First-principles data

WAs2O7 (space group P21/c), +1.6% biaxial strain in the (010) plane / DFT-LDA / longest As bond length in the first coordination shell: 2.351 angstrom / ε$_{⊥}$ (normal to the (010) plane): -1.684 %